Crystal; Space group; System; Method; Remark; Result; expt.
SrTa2O6; P4/mmm; neutral Sr interstitial, cell size N_atoms = 36; r2SCAN meta-GGA; doubtful; "total magnetization of the cell 0.224 Bohr magnetons; maximum local spin moment 0.014 Bohr magnetons"; -
Hf3Ti4N7; R-3m; H-for-N substitution (site 4 of 4), 4.76% H substitution; HSE06 hybrid DFT; doubtful: the cells may differ in a second way, such as a distortion that only some of them made, so their differences needn't come from the stated change; density of electronic states g(E) within roughly 0.4 eV on either side of the Fermi level 0.261 states/eV per atom; -
galena (PbS); Fm-3m; (110) surface, 6.3 Å film; DFT (PBEsol); doubtful; work function 4.27 eV; PbS (Fm-3m): work function = 4.8 eV
ScCoP; P31m; -; WC; doubtful: the result may owe much to the strain of another method's geometry; maximum local spin moment 0.569 Bohr magnetons; -
Fe5Ga; C2/m; -; DFT (PBEsol); -; enthalpy of formation -0.09 eV per atom; -
Nb2MoW3Cr2N4; I4mm; -; r2SCAN meta-GGA; -; enthalpy of formation -0.60 eV per atom; -
MnGaGe; P4/nmm; Re substituting for Mn, 1 in 8; r2SCAN meta-GGA; -; "lattice parameter along the a axis 3.961 Å; cell length c 5.910 Å; mean dopant–neighbour distance over the 12 closest atoms 2.705 Å; relative change in volume per atom -3.455 %"; -
WRuB4; P-6m2; Hf-for-W substitution, 1 in every 4 substituted; HSE06 hybrid DFT; doubtful: it includes the strain energy of another functional's geometry; substitution energy E_sub 1.28 eV; -
orthorhombic LaYO3; -; Sr-for-Y substitution, 1 in every 8 substituted; r2SCAN meta-GGA; -; "lattice parameter along the a axis 6.116 Å; lattice parameter b 8.599 Å; cell length c 5.899 Å; mean dopant–neighbour distance over the 6 closest atoms 2.415 Å; relative change in volume per atom 1.550 %"; -
InGa2AlAs4; I-42m; neutral Li interstitial, 32-atom cell, from the pure elements; DFT (PBEsol); -; E_f 0.02 eV; -
Eu2O2S; P-3m1; (10-11) surface, 11.9 Å film; DFT (PBEsol); -; work function 2.52 eV; -
ordered Sr0.75Ca0.25S(1 1 0) surface; P4/mmm; 14.7 Å thick; AM05; -; valence band maximum below the vacuum level 4.12 eV; -
Sn7SiC4Ge4; Cm; -; DFT (PBEsol); -; "density of electronic states g(E) within roughly 0.4 eV on either side of the Fermi level 0.121 states/eV per atom; mixing enthalpy with respect to Pmc21 Si2CGe and Pmc21 Sn2CGe -2.864 meV atom⁻¹"; -
FeCo5; P4/mmm; (110) surface, 10.4 Å film; r2SCAN meta-GGA; -; "density of electronic states g(E) within roughly 0.2 eV on either side of the Fermi level 0.689 states/eV per atom; spin polarisation in the vicinity of the Fermi level -56.71 %; maximum local spin moment 3.182 Bohr magnetons"; -
hcp Y; P63/mmc; Ta substituting for Y, 1 in 36; HSE06 hybrid DFT; -; density of electronic states g(E) within roughly 0.4 eV on either side of the Fermi level 1.360 states/eV per atom; -
Ag5In2Sn2(0 1 0) surface; P-1; 5.1 Å thick; DFT (PBEsol); -; work function 4.16 eV; -
Co2PtAl3; P4/mmm; -; r2SCAN meta-GGA; -; density of electronic states g(E) within roughly 0.2 eV on either side of the Fermi level 0.284 states/eV per atom; -
La8Ir3; R-3; -; r2SCAN meta-GGA; -; mean atomic volume 33.2 Å³/atom; -
Hf3AuCu2Zn3; P31m; -; r2SCAN meta-GGA; -; lattice parameter along the a axis 6.953 Å; -
Mg4IrRh3(10-10) surface; R-3m; 6.3 Å thick; r2SCAN+D3(BJ); -; density of electronic states g(E) within roughly 0.2 eV on either side of the Fermi level 0.724 states/eV per atom; -
Sr2Pd4P3Sb; P-4m2; -; WC; -; density of electronic states g(E) within roughly 0.4 eV on either side of the Fermi level 0.487 states/eV per atom; -
Ta2Pd4Hg3; C2/m; -; mBEEF; -; density of electronic states g(E) within roughly 0.4 eV on either side of the Fermi level 0.585 states/eV per atom; -
LaRu2Ge2(1 0 0) surface; I4/mmm; 4.3 Å thick; r2SCAN meta-GGA; -; "average nearest-neighbor distance 2.561 Å; extent of the slab's atomic coordinates along the surface normal 2.817 Å; smallest interatomic separation 2.509 Å"; -
Cu2O3; Fdd2; -; r2SCAN+D3(BJ); doubtful: it relaxed to a cell whose proportions differ from the given one's by over 8%; calculated direct band gap 0.411 eV; -